Ba2CuAs3 (Fmmm) by r2SCAN+rVV10 → density of electronic states at ε_F 0.29 per eV per atom